Computed values

Compound & System & Functional & Remark & log10(k_f/s⁻¹) at 100 °C starting from the adsorbed pre-reaction complex & log10(k_f/s⁻¹) at 200 °C starting from the adsorbed pre-reaction complex & log10(k_f/s⁻¹) at 300 °C starting from the adsorbed pre-reaction complex & log10(k_f/s⁻¹) at 400 °C starting from the adsorbed pre-reaction complex \\
\hline
hydroxylated α-cristobalite SiO2(101) (single silanols, 4.9 OH/nm²) & reaction O-H* + SiCl4 + NH3 → O-SiCl3* + NH3·HCl (first ligand exchange), cell area 1.63 nm² & transition-state theory on r2SCAN+rVV10 & this method missed its lab check on barriers & 6.0 & 7.0 & 7.7 & 8.2 \\
β-Si3N4(0001) with 6.0 NH2 and 6.0 NH per nm² & reaction N-W(NtBu)2(NMe2)* + N2H4 → N-W(NtBu)2(NHNH2)* + HNMe2 (co-reactant's ligand exchange; following N-H* + W(NtBu)2(NMe2)2 → N-W(NtBu)2(NMe2)* + HNMe2; the grafted W is bonded to one NH of the surface), 1.50 nm² cell & transition-state theory on rev-vdW-DF2//r2SCAN+rVV10 & r2SCAN+rVV10 missed its lab check on barriers & -0.1 & 2.5 & 4.2 & 5.5 \\